First-principles data

In$_{3}$Co$_{3}$Ir$_{3}$Hf$_{2}$Lu [Imm2] was studied in PBEsol (remark: not the ground state), where its magnetic moment per atom equals 0.2 Bohr magnetons per atom.
Within LDA, Y4Co4InGa [C2/m] is found to have a magnetic moment per atom of 0.0 Bohr magnetons per atom.
MoLi$_{2}$Br$_{6}$ [R-3] was studied in LDA, where its magnetic moment per atom equals 0.2 Bohr magnetons per atom.
Within EV93, Fe$_{3}$V [Pm-3m] (remark: doubtful) is found to have a magnetic moment per atom of 1.2 Bohr magnetons per atom.
Within BEEF-vdW, CrCo$_{2}$Te$_{4}$ [P-42m] (remark: not the ground state; doubtful) is found to have a magnetic moment per atom of 0.3 Bohr magnetons per atom.
Within SOGGA, VSnAsO$_{6}$ [P312] (remark: not the ground state) is found to have a magnetic moment per atom of 0.2 Bohr magnetons per atom.
wolframite-type nickel(II) tungstate (-1.5% (100) biaxial strain) was studied in PBEsol (remark: not the ground state), where its magnetic moment per atom equals 0.3 Bohr magnetons per atom.
PdPt$_{2}$Co [P4/mmm] was studied in r2SCAN-L, where its magnetic moment per atom equals 0.7 Bohr magnetons per atom.
Within PBEsol, TaMn2Ga [P4/mmm] is found to have a magnetic moment per atom of 0.5 Bohr magnetons per atom.
BiFe$_{2}$SbO$_{8}$ [Immm] (uniaxial ε_[100] = +2.4%, ε$_{⊥}$ = 0) was studied in LDA, where its magnetic moment per atom equals 0.0 Bohr magnetons per atom.
Within TPSSh, orthorhombic copper germanate [Pmma] (uniaxial ε_[010] = -1.5%, ε$_{⊥}$ = 0) (remark: not the ground state) is found to have a magnetic moment per atom of 0.2 Bohr magnetons per atom.
Within SCAN+rVV10, MgVI4 [R-3m] is found to have a magnetic moment per atom of 0.5 Bohr magnetons per atom.
Pt$_{3}$Rh$_{2}$Nd [Cmmm] was studied in r2SCAN, where its magnetic moment per atom equals 0.5 Bohr magnetons per atom.
Within LDA, In$_{2}$Co$_{6}$CN [Fm-3m] is found to have a magnetic moment per atom of 0.0 Bohr magnetons per atom.
Within r2SCAN+rVV10, MoZrSe$_{2}$Te$_{2}$ [P2/m] is found to have a magnetic moment per atom of 0.2 Bohr magnetons per atom.
CrAu$_{2}$O$_{2}$ [P-3m1] (at the lattice parameters of Ag$_{2}$CrO$_{2}$) was studied in r2SCAN+rVV10, where its magnetic moment per atom equals 0.5 Bohr magnetons per atom.
AcCuF6 [C2/m] (at 7.5 GPa) was studied in r2SCAN, where its magnetic moment per atom equals 0.0 Bohr magnetons per atom.
Within r2SCAN, Al$_{2}$Co$_{2}$Ti [I4/mmm] (at 2 gigapascals) is found to have a magnetic moment per atom of 0.8 Bohr magnetons per atom.
Within HSE06, Cu2AlGa3O8 [R-3m] is found to have a magnetic moment per atom of 0.1 Bohr magnetons per atom.
Within AM05, Li$_{5}$Mn [Cmmm] (at the lattice parameters of MnPt$_{5}$) is found to have a magnetic moment per atom of 0.6 Bohr magnetons per atom.
Within PBEsol, IrRuMoO$_{6}$ [P3m1] (-0.5% (0001) biaxial strain) is found to have a magnetic moment per atom of 0.2 Bohr magnetons per atom.
NiCo$_{3}$Rh$_{2}$ [C2/m] was studied in AM05, where its magnetic moment per atom equals 1.1 Bohr magnetons per atom.
ZnCo$_{4}$ [I4/m] was studied in PBEsol, where its magnetic moment per atom equals 1.2 Bohr magnetons per atom.
Within TASK, ZnPdCe$_{2}$O$_{6}$ [R-3] is found to have a magnetic moment per atom of 0.2 Bohr magnetons per atom.
GaZnMn [P4/nmm] was studied in LDA, where its magnetic moment per atom equals 0.8 Bohr magnetons per atom.
Within optB88-vdW, Fe$_{2}$YMg$_{2}$ [I4/mmm] is found to have a magnetic moment per atom of 0.6 Bohr magnetons per atom.
Within r2SCAN, LiCrO$_{2}$ (lithium chromium oxide) [Cmcm] is found to have a magnetic moment per atom of 0.0 Bohr magnetons per atom.
Within SCAN+rVV10, NiMg$_{3}$O$_{4}$ [Pm-3m] (ε_[110] = +3%, uniaxial) is found to have a magnetic moment per atom of 0.0 Bohr magnetons per atom.
OsFeSrO$_{6}$ [P312] was studied in rMGGAC (remark: doubtful), where its magnetic moment per atom equals 0.0 Bohr magnetons per atom.
Pt$_{3}$Cr$_{2}$ [I4/mmm] was studied in PBEsol+SOC (remark: doubtful), where its magnetic moment per atom equals 0.1 Bohr magnetons per atom.
AlRuSr$_{2}$O$_{6}$ [Fm-3m] was studied in BLYP+SOC (remark: not the ground state), where its magnetic moment per atom equals 0.3 Bohr magnetons per atom.
Within optB88-vdW, In$_{3}$Co$_{3}$Ir$_{3}$HfLu$_{2}$ [Imm2] (remark: not the ground state) is found to have a magnetic moment per atom of 0.1 Bohr magnetons per atom.